Calculated properties

Q: What does DFT (r2SCAN) give for hexagonal Nd5Co19B6 (P6/mmm)?
A: The unscreened plasma energy of the conduction electrons is 1.90 eV, the lowest bare plasma energy over all polarisations is 1.81 eV, the energy of the lowest-lying plasmon is 14.79 eV, the plasmonic figure of merit −ε′/ε″ at 633 nm is 0.11, the solar absorptance α_s (opaque) is 40 % and the daylight transmission at 10 nm thickness is 21 %.